benzaldehyde adsorbed on Mo(110), with half a layer of O in threefold hollows (2×1), molecular adsorption, coverage 0.89 nm⁻² by vdW-DF2 -> shortest bond from adsorbate O to surface Mo 2.13 Å